1. Mn3RhTe8 (R-3m): r2SCAN+rVV10 average volume of manganese atoms by Bader partitioning 12.1 Å³, average volume of rhodium atoms by Bader partitioning 17.2 Å³, average volume of tellurium atoms by Bader partitioning 33.2 Å³
2. Ca2Cu2S5Zr (C2/m): DFT (r2SCAN) average volume of calcium atoms by Bader partitioning 13.6 Å³, average volume of copper atoms by Bader partitioning 12.7 Å³, average volume of zirconium atoms by Bader partitioning 12.4 Å³, average volume of sulfur atoms by Bader partitioning 25.8 Å³
3. BaCu5P3 (Cmcm): DFT (r2SCAN) average volume of barium atoms by Bader partitioning 23.7 Å³, average volume of copper atoms by Bader partitioning 12.2 Å³, average volume of phosphorus atoms by Bader partitioning 18.8 Å³
4. La2Ir2Ga (C2/c): DFT (r2SCAN) average volume of lanthanum atoms by Bader partitioning 21.6 Å³, average volume of iridium atoms by Bader partitioning 24.7 Å³, average volume of gallium atoms by Bader partitioning 18.4 Å³
5. Cr3Pt12V (P4/mmm): DFT (r2SCAN) average volume of vanadium atoms by Bader partitioning 9.0 Å³, average volume of chromium atoms by Bader partitioning 9.5 Å³, average volume of platinum atoms by Bader partitioning 16.6 Å³
6. K2AuH3 (C2/c): DFT (r2SCAN) average volume of potassium atoms by Bader partitioning 23.5 Å³, average volume of gold atoms by Bader partitioning 33.1 Å³, average volume of hydrogen atoms by Bader partitioning 13.2 Å³
7. Ca5Mg (P4/mmm): DFT (r2SCAN) average volume of calcium atoms by Bader partitioning 35.6 Å³, average volume of magnesium atoms by Bader partitioning 58.0 Å³
8. Fe3Ni3Si2 (Pmmm): DFT (r2SCAN) average volume of iron atoms by Bader partitioning 10.3 Å³, average volume of nickel atoms by Bader partitioning 11.0 Å³, average volume of silicon atoms by Bader partitioning 12.1 Å³
9. As2La4Sn (I-42d): r2SCAN+rVV10 average volume of lanthanum atoms by Bader partitioning 25.0 Å³, average volume of tin atoms by Bader partitioning 40.1 Å³, average volume of arsenic atoms by Bader partitioning 33.9 Å³
10. CdCl3Cs2F (Immm): r2SCAN+rVV10 average volume of cesium atoms by Bader partitioning 36.7 Å³, average volume of cadmium atoms by Bader partitioning 15.3 Å³, average volume of chlorine atoms by Bader partitioning 32.0 Å³, average volume of fluorine atoms by Bader partitioning 17.2 Å³
11. Mn8NbTi3 (P3m1): DFT (r2SCAN) average volume of titanium atoms by Bader partitioning 11.4 Å³, average volume of niobium atoms by Bader partitioning 17.1 Å³, average volume of manganese atoms by Bader partitioning 15.1 Å³
12. CdRbTbTe3 (Cmcm): r2SCAN+rVV10 average volume of rubidium atoms by Bader partitioning 29.3 Å³, average volume of terbium atoms by Bader partitioning 18.4 Å³, average volume of cadmium atoms by Bader partitioning 22.1 Å³, average volume of tellurium atoms by Bader partitioning 47.1 Å³
13. TaRu3 (Pm-3m): DFT (r2SCAN) average volume of tantalum atoms by Bader partitioning 12.2 Å³, average volume of ruthenium atoms by Bader partitioning 15.3 Å³
14. AgInS4Zn2 (I-42m): DFT (r2SCAN) average volume of silver atoms by Bader partitioning 21.9 Å³, average volume of zinc atoms by Bader partitioning 13.5 Å³, average volume of indium atoms by Bader partitioning 18.6 Å³, average volume of sulfur atoms by Bader partitioning 27.0 Å³
15. Al2Ni6Tb3 (Im-3m): DFT (r2SCAN) average volume of terbium atoms by Bader partitioning 18.4 Å³, average volume of nickel atoms by Bader partitioning 16.2 Å³, average volume of aluminum atoms by Bader partitioning 11.1 Å³
16. AuMg2Y (Cmcm): DFT (r2SCAN) average volume of yttrium atoms by Bader partitioning 19.6 Å³, average volume of magnesium atoms by Bader partitioning 11.3 Å³, average volume of gold atoms by Bader partitioning 46.5 Å³
17. NpPt (Cmcm): DFT (r2SCAN) average volume of neptunium atoms by Bader partitioning 21.1 Å³, average volume of platinum atoms by Bader partitioning 25.5 Å³
18. NaEuCoH6 (F-43m): DFT (r2SCAN) average volume of sodium atoms by Bader partitioning 8.8 Å³, average volume of europium atoms by Bader partitioning 18.9 Å³, average volume of cobalt atoms by Bader partitioning 10.9 Å³, average volume of hydrogen atoms by Bader partitioning 8.5 Å³
19. MoNb4Ti4 (I4/mmm): DFT (r2SCAN) average volume of titanium atoms by Bader partitioning 12.7 Å³, average volume of niobium atoms by Bader partitioning 20.4 Å³, average volume of molybdenum atoms by Bader partitioning 23.1 Å³
20. Ba2ZnAl7 (P-4m2): DFT (r2SCAN) average volume of barium atoms by Bader partitioning 26.6 Å³, average volume of zinc atoms by Bader partitioning 22.8 Å³, average volume of aluminum atoms by Bader partitioning 22.5 Å³
21. Rb3PmSm2S6 (C2/m): r2SCAN+rVV10 average volume of rubidium atoms by Bader partitioning 27.6 Å³, average volume of promethium atoms by Bader partitioning 18.6 Å³, average volume of samarium atoms by Bader partitioning 18.0 Å³, average volume of sulfur atoms by Bader partitioning 33.7 Å³
22. B4Ca2Ir2Ru3 (Fmmm): DFT (r2SCAN) average volume of calcium atoms by Bader partitioning 12.7 Å³, average volume of ruthenium atoms by Bader partitioning 17.7 Å³, average volume of iridium atoms by Bader partitioning 18.6 Å³, average volume of boron atoms by Bader partitioning 9.0 Å³
23. Ce3GeRb3S8 (R-3m): r2SCAN+rVV10 average volume of rubidium atoms by Bader partitioning 28.6 Å³, average volume of cerium atoms by Bader partitioning 19.2 Å³, average volume of germanium atoms by Bader partitioning 17.5 Å³, average volume of sulfur atoms by Bader partitioning 33.3 Å³
24. Au3Ga4IrY2 (P-4m2): DFT (r2SCAN) average volume of yttrium atoms by Bader partitioning 16.0 Å³, average volume of iridium atoms by Bader partitioning 22.7 Å³, average volume of gold atoms by Bader partitioning 24.9 Å³, average volume of gallium atoms by Bader partitioning 15.0 Å³